Ti3Se4 (titanium selenide) [C2/m, #12] by HSE06 => electron band mass 0.93 m_0
Ba4PbBr10 (barium lead bromide) [Immm, #71] by r²SCAN+rVV10 => electron band mass 1.30 m_0
CrSbSe [P21/c, #14] by r²SCAN => electron band mass 1.10 m_0
C4H10AuO2PSe2 [Iba2, #45] by r²SCAN+rVV10 => electron band mass 5.00 m_0
C6H4CdN6O8Pb2 [C2/c] by r²SCAN+rVV10 => electron band mass 2.70 m_0
Na5NdW4O16 (sodium neodymium tungsten oxide) [I41/a, #88] by r²SCAN => electron band mass 7.80 m_0
Sm2(C4O4)3·4H2O [P21/c] by r²SCAN+rVV10 => electron band mass 2.60 m_0
PbFCl-type yttrium fluorosulfide by r²SCAN => electron band mass 0.41 m_0
Br3ClSe [Pmn21, #31] by r²SCAN+rVV10 => electron band mass 1.50 m_0
O4SeSiY2 [Pbcm, #57] by r²SCAN => electron band mass 1.70 m_0
Ce2HCl3 [C2/m] by r²SCAN+U => electron band mass 8.70 m_0
Tl2BiF5 (thallium bismuth fluoride) [Immm, #71] by r²SCAN => electron band mass 0.77 m_0
AgHgNpCl6 (silver mercury neptunium chloride) [P312, #149] by r²SCAN+rVV10 => electron band mass 0.47 m_0
Na5TlS4 (sodium thallium sulfide) [P21/m, #11] by r²SCAN => electron band mass 0.40 m_0
I2S2Zr [P-1, #2] by r²SCAN+rVV10 => electron band mass 3.00 m_0
MgZrPt2Sb2 (magnesium zirconium platinum antimonide) [I-42d, #122] by r²SCAN => electron band mass 0.17 m_0